At the r²SCAN level, Cr3MnCu2S8 in Pmna, no. 53 (remark: metallic, and in good metals electrons carry most of the heat) shows a K/G of 2.31, a speed of sound (longitudinal) of 6.04 km/s, a transverse acoustic velocity of 3.16 km/s, an average sound velocity of 3.54 km/s, a TD of 409 K and a minimal lattice thermal conductivity (k_min) of 1.0 W/(m·K).

At the r²SCAN level, AlLaSi2 in P-3m1, no. 164 shows a magnitude of e²qQ/h at the Al site of 0.404 MHz and a highest zero-field quadrupole resonance frequency of the Al nuclei of 0.121 MHz.

According to r²SCAN, Ba8Si in I4/mmm, no. 139 (remark: metallic, and in good metals electrons carry most of the heat) has a K/G of 2.02, a speed of sound (longitudinal) of 1.99 km/s, a transverse acoustic velocity of 1.08 km/s, an average sound velocity of 1.21 km/s, a TD of 93 K and a minimal lattice thermal conductivity (k_min) of 0.16 W/(m·K).

At the r²SCAN level, Zr3CSb in Cmcm shows a C44 of 78.0 GPa, a C55 of 102 GPa and a C66 of 110 GPa.

At the r²SCAN level, Fe22ScB6 in Fm-3m, no. 225 shows a mean atomic volume of 10.6 Å³ per atom.

At the r²SCAN level, La2Se3O9 in Pnma, no. 62 shows a modulus of rigidity of 26.5 GPa, an elastic modulus (E) of 69.6 GPa, a Poisson's ratio of 0.31, a calculated density of 5.07 g/cm³, a K of 61.1 GPa and an A^U of 0.95.

At the HSE level, Cu2AgCaF8 in I-4, no. 82 shows a calculated Eg^dir of 2.39 eV.

According to r²SCAN, Co4Ni15Ir in P4/mmm has a magnetic moment per atom of 0.99 μB/atom.

According to r2SCAN+rVV10, Sc2Ba2Ge2O in I4/mmm, no. 139 has a ⟨V_Bader⟩(Ba) of 30.0 Å3, a ⟨V_Bader⟩(Sc) of 11.4 Å3, a ⟨V_Bader⟩(Ge) of 37.4 Å3 and a ⟨V_Bader⟩(O) of 13.7 Å3.

According to r2SCAN+rVV10, CuICl2 in P-1, no. 2 has a formation energy per atom of -0.57 eV per atom.

At the r²SCAN level, Ga2AuMg5 in Pbam, no. 55 shows an average Mg Bader charge of 1.50 e, an average Au Bader charge of -2.92 e and an average Ga Bader charge of -2.28 e.

According to r²SCAN, CoMn in Pmm2, no. 25 has a product of resistivity and electron mean free path along the least favourable axis of 17.7 ×10⁻¹⁶ Ω m² and a charge-current spin polarization Pj of 11 %.